the gas-phase abstraction GeH4 + NH2 → GeH3 + NH3; CCSD(T)//ωB97X-D3(BJ); reaction enthalpy at 298 K: -86.3 kJ/mol
the gas-phase protolysis SiH2I2 + CH3CH2OH → SiHI2OCH2CH3 + H2; ωB97M-V//ωB97X-D3(BJ); reaction enthalpy at 298 K: -103.9 kJ/mol; Gibbs energy of reaction at 100 °C and 1 bar: -85.1 kJ/mol; Gibbs energy of reaction at 200 °C and 1 bar: -79.5 kJ/mol; Gibbs energy of reaction at 300 °C and 1 bar: -74.2 kJ/mol; Gibbs energy of reaction at 400 °C and 1 bar: -69.0 kJ/mol
homogeneous gas-phase protolytic reaction between Pt(NH2)2F4 and NH3 producing Pt(NH2)3F3 and HF; PW6B95-D3(BJ)//ωB97X-D3(BJ) (remark: the same calculation in ωB97M-V missed its lab check on transition metals' reaction enthalpies; spin-contaminated; a species has a lower, rearranged form); reaction enthalpy at 298 K: -51.2 kJ/mol
gas-phase protolysis WH(NH2)Cp2 + NH3 → W(NH2)2Cp2 + H2; r2SCAN-D4//ωB97X-D3(BJ) (remark: the same calculation in ωB97M-V missed its lab check on transition metals' reaction enthalpies); reaction enthalpy at 298 K: 36.9 kJ/mol
gas-phase oxidative addition Rh(hfac)(CO) + N2H4 → Rh(hfac)(NH2)2(CO), hfac: hexafluoroacetylacetonate; PBE0-D3(BJ)//ωB97X-D3(BJ) (remark: the same calculation in ωB97M-V missed its lab check on transition metals' reaction enthalpies); reaction enthalpy at 298 K: -117.0 kJ/mol
the gas-phase protolysis Al(CH3CH(CH3)O)(CH3)(NH2) + NH3 → Al(CH3CH(CH3)O)(NH2)2 + CH4; PW6B95-D3(BJ)//ωB97X-D3(BJ); reaction enthalpy at 298 K: -83.7 kJ/mol
bimolecular gas-phase exchange TaHCl4 + BH3 → TaH2Cl3 + BH2Cl; PBE0-D3(BJ)//ωB97X-D3(BJ) (remark: not checked against measurements); reaction enthalpy at 298 K: 43.7 kJ/mol
gas-phase silyl group transfer between MoOF4 and SiHCl3 producing MoO(SiCl3)F3 and HF; CCSD(T)//ωB97X-D3(BJ) (remark: not checked against measurements); reaction enthalpy at 298 K: 91.3 kJ/mol
homogeneous gas-phase protolytic reaction between Ti(CH3O)3F and CH3OH producing Ti(CH3O)4 and HF; CCSD(T)//ωB97X-D3(BJ) (remark: the same calculation in ωB97M-V missed its lab check on transition metals' reaction enthalpies); reaction enthalpy at 298 K: 39.2 kJ/mol
the gas-phase protolysis Ni(CH2CHCH2)Cp + CH3C(O)OH → Ni(CH2CHCH2)(CH3C(O)O) + CpH; r2SCAN-D4//ωB97X-D3(BJ) (remark: the same calculation in ωB97M-V missed its lab check on transition metals' reaction enthalpies); reaction enthalpy at 298 K: 35.8 kJ/mol
gas-phase protolysis W((CH3)3CN)2(N(CH3)2)2 + HCOOH → W((CH3)3CN)2(N(CH3)2)(HCOO) + HN(CH3)2; PW6B95-D3(BJ)//ωB97X-D3(BJ) (remark: the same calculation in ωB97M-V missed its lab check on transition metals' reaction enthalpies); reaction enthalpy at 298 K: -39.3 kJ/mol
homogeneous gas-phase protolytic reaction between Zr(OH)F3 and H2O producing Zr(OH)2F2 and HF; r2SCAN-D4//ωB97X-D3(BJ) (remark: the same calculation in ωB97M-V missed its lab check on transition metals' reaction enthalpies); reaction enthalpy at 298 K: 50.9 kJ/mol
the gas-phase ligand exchange PtH2F4 + AlH3 → PtH3F3 + AlH2F; CCSD(T)//ωB97X-D3(BJ) (remark: not checked against measurements; a species has a lower, rearranged form; strong spin-orbit coupling is left out); reaction enthalpy at 298 K: 63.2 kJ/mol
the gas-phase protolysis SiF(CH3)2(N(CH3)2) + HF → SiF2(CH3)(N(CH3)2) + CH4; r2SCAN-D4//ωB97X-D3(BJ); reaction enthalpy at 298 K: -163.1 kJ/mol
homogeneous gas-phase protolytic reaction between MoO2Br2 and CH3SH producing MoO2(CH3S)Br and HBr; ωB97M-V//ωB97X-D3(BJ) (remark: this method missed its lab check on transition metals' reaction enthalpies); reaction enthalpy at 298 K: 24.2 kJ/mol; Gibbs energy of reaction at 100 °C and 1 bar: 27.6 kJ/mol; Gibbs energy of reaction at 200 °C and 1 bar: 28.8 kJ/mol; Gibbs energy of reaction at 300 °C and 1 bar: 30.0 kJ/mol; Gibbs energy of reaction at 400 °C and 1 bar: 31.1 kJ/mol
the gas-phase ligand exchange MoOCl3 + Al(C2H5)3 → MoO(C2H5)Cl2 + Al(C2H5)2Cl; PBE0-D3(BJ)//ωB97X-D3(BJ) (remark: not checked against measurements); reaction enthalpy at 298 K: -97.2 kJ/mol
gas-phase silyl group transfer between ZrF4 and SiHCl3 producing Zr(SiCl3)F3 and HF; CCSD(T)//ωB97X-D3(BJ) (remark: not checked against measurements; an atom bridges the metal and another atom in the product); reaction enthalpy at 298 K: 215.9 kJ/mol
homogeneous gas-phase protolytic reaction between Al(CH3)2(NH2) and NH3 producing Al(CH3)(NH2)2 and CH4; PW6B95-D3(BJ)//ωB97X-D3(BJ); reaction enthalpy at 298 K: -91.0 kJ/mol
gas-phase protolysis Ni(EtCp)2 + HCOOH → Ni(EtCp)(HCOO) + EtCpH, EtCpH: 1-ethylcyclopentadiene; r2SCAN-D4//ωB97X-D3(BJ) (remark: the same calculation in ωB97M-V missed its lab check on transition metals' reaction enthalpies); reaction enthalpy at 298 K: 38.8 kJ/mol
homogeneous gas-phase protolytic reaction between SiBr3OCH3 and CH3OH producing SiBr2(OCH3)2 and HBr; PW6B95-D3(BJ)//ωB97X-D3(BJ); reaction enthalpy at 298 K: -32.2 kJ/mol
gas-phase protolysis Si(CH3)3(N(CH3)2) + CH3C(O)OH → Si(CH3)2(N(CH3)2)(OC(CH3)(O)) + CH4; PW6B95-D3(BJ)//ωB97X-D3(BJ); reaction enthalpy at 298 K: -122.6 kJ/mol
bimolecular gas-phase exchange Sn(CH3)4 + SiH2Cl2 → Sn(CH3)3Cl + SiH2ClCH3; ωB97M-V//ωB97X-D3(BJ) (remark: not checked against measurements); reaction enthalpy at 298 K: -42.7 kJ/mol; Gibbs energy of reaction at 100 °C and 1 bar: -48.0 kJ/mol; Gibbs energy of reaction at 200 °C and 1 bar: -49.5 kJ/mol; Gibbs energy of reaction at 300 °C and 1 bar: -50.9 kJ/mol; Gibbs energy of reaction at 400 °C and 1 bar: -52.3 kJ/mol
homogeneous gas-phase protolytic reaction between Ni(OH)Cl and H2O producing Ni(OH)2 and HCl; PBE0-D3(BJ)//ωB97X-D3(BJ) (remark: the same calculation in ωB97M-V missed its lab check on transition metals' reaction enthalpies); reaction enthalpy at 298 K: 75.9 kJ/mol
gas-phase reaction Rh(hfac)(CO) + CH3CH2I → Rh(C2H5)(hfac)I(CO), hfac: hexafluoroacetylacetonate; PW6B95-D3(BJ)//ωB97X-D3(BJ) (remark: the same calculation in ωB97M-V missed its lab check on transition metals' reaction enthalpies); reaction enthalpy at 298 K: -157.8 kJ/mol
the gas-phase ligand exchange SiH3OCH3 + AlH3 → SiH4 + AlH2(CH3O); PBE0-D3(BJ)//ωB97X-D3(BJ) (remark: not checked against measurements); reaction enthalpy at 298 K: -54.6 kJ/mol
gas-phase reaction Hf(N(CH3)2)3Cp + cyclo[NHSiH2NHSiH2] → Hf(NHSiH2NHSiH2(cyclo[CHCHCHCHCH]))(N(CH3)2)3, second reactant: a molecular model of a silazane ring of two Si; surface modeled: silicon nitride; PBE0-D3(BJ)//ωB97X-D3(BJ) (remark: not checked against measurements; the new group bends back onto the metal, which a surface may not allow; a structure keeps a stray imaginary mode); reaction enthalpy at 298 K: -24.8 kJ/mol
the gas-phase oxidative addition Rh(EtCp) + GeH4 → RhH(EtCp)(GeH3); PW6B95-D3(BJ)//ωB97X-D3(BJ) (remark: the same calculation in ωB97M-V missed its lab check on transition metals' reaction enthalpies; a species has a lower isomer); reaction enthalpy at 298 K: -167.2 kJ/mol
the gas-phase abstraction Sn(CH3)4 + CF3 → Sn(CH2)(CH3)3 + CHF3; ωB97M-V//ωB97X-D3(BJ); reaction enthalpy at 298 K: -15.4 kJ/mol; Gibbs energy of reaction at 100 °C and 1 bar: -26.2 kJ/mol; Gibbs energy of reaction at 200 °C and 1 bar: -29.0 kJ/mol; Gibbs energy of reaction at 300 °C and 1 bar: -31.8 kJ/mol; Gibbs energy of reaction at 400 °C and 1 bar: -34.7 kJ/mol
bimolecular gas-phase exchange SiH(CH3)3 + SiCl(CH3)3 → SiHCl(CH3)2 + Si(CH3)4; CCSD(T)//ωB97X-D3(BJ) (remark: not checked against measurements); reaction enthalpy at 298 K: 5.8 kJ/mol
bimolecular gas-phase exchange TiBr4 + Ga(CH3)3 → Ti(CH3)Br3 + Ga(CH3)2Br; r2SCAN-D4//ωB97X-D3(BJ) (remark: not checked against measurements); reaction enthalpy at 298 K: 4.6 kJ/mol
bimolecular gas-phase exchange In(CH3)2F + Al(CH3)3 → In(CH3)3 + Al(CH3)2F; PBE0-D3(BJ)//ωB97X-D3(BJ) (remark: not checked against measurements); reaction enthalpy at 298 K: -78.6 kJ/mol
bimolecular gas-phase insertion step GeH2 + TaCl5 → Ta(GeH2Cl)Cl4; CCSD(T)//ωB97X-D3(BJ) (remark: the same calculation in ωB97M-V missed its lab check on transition metals' reaction enthalpies; the bond is only partly broken in the product); reaction enthalpy at 298 K: -150.7 kJ/mol